When *MoO$_{2}$Br$_{2}$ + *H → *MoO$_{2}$Br + *HBr on Mo(111) is calculated with RPBE//rev-vdW-DF2 (remark: probably too high; no saddle, and the path may rise further), the barrier along the proposed path, relative to the separately adsorbed reactants is 2.20 eV. When the surface step HCl* + O* → OH* + Cl* over Al-terminated Al$_{3}$Ti(110) is calculated with RPBE//rev-vdW-DF2 (remark: a lower minimum lies just before the saddle; no saddle was found on the path; the top lies below the separated reactants or products), the barrier along the proposed path, relative to the separately adsorbed reactants is -0.03 eV. When the surface reaction Al(CH₃)₂(ads) + RuCl₂(CO)₃(ads) → Al(CH₃)₂Cl(ads) + RuCl(CO)₃(ads) on Al-terminated RuAl(100) is calculated with rev-vdW-DF2 (remark: this method missed its lab check; close to its periodic image, so may depend on the cell's size; no saddle, as the path falls straight to the products; the top lies below the separated reactants or products), the barrier along the proposed path, relative to the separately adsorbed reactants is -0.11 eV. When Zn(C$_{2}$H$_{5}$)* + RhCl(CO)$_{2}$* → Zn(C$_{2}$H$_{5}$)Cl* + Rh(CO)$_{2}$* on Rh(111) is calculated with rev-vdW-DF2 (remark: this method missed its lab check; no saddle was found on the path; a reactant or product has no intact minimum), the barrier along the proposed path, relative to the separately adsorbed reactants is 0.15 eV. When the conversion of adsorbed ScCl$_{3}$ and adsorbed hydrogen into adsorbed ScCl$_{2}$ and adsorbed HCl on Al/Sc-terminated Al$_{3}$Sc(111) is calculated with optB88-vdW//rev-vdW-DF2 (remark: the same calculation in rev-vdW-DF2 missed its lab check; no saddle, and the path may rise further), the barrier along the proposed path, relative to the separately adsorbed reactants is 2.55 eV. We ran r2SCAN+rVV10//rev-vdW-DF2 on the reaction TiI* + H* → Ti* + HI* on Al-terminated γ-TiAl(110) (remark: the same calculation in rev-vdW-DF2 missed its lab check; the energy of spin polarization is rev-vdW-DF2's; no saddle was found on the path; the slab's lower magnetic state isn't used; the top lies below the separated reactants or products) and found that its barrier along the proposed path, relative to the separately adsorbed reactants is 2.75 eV. We ran optB88-vdW//rev-vdW-DF2 on acac_ad + HCOOH_ad → Hacac_ad + HCOO_ad on the (111) surface of Cu (Hacac: acetylacetone (enol), acac: acetylacetonate) (remark: the same calculation in rev-vdW-DF2 missed its lab check; no saddle, as the path falls straight to the products; the top lies below the separated reactants or products) and found that its barrier along the proposed path, relative to the separately adsorbed reactants is -0.11 eV. When Mo(NH$_{2}$)Br$_{2}$_ads + H_ads → Mo(NH$_{2}$)Br_ads + HBr_ads on Mo$_{2}$N(001) (β phase, Mo/N-terminated) is calculated with rev-vdW-DF2 (remark: this method missed its lab check; close to its periodic image, so may depend on the cell's size; no saddle, and the path may rise further), the barrier along the proposed path, relative to the separately adsorbed reactants is 2.31 eV.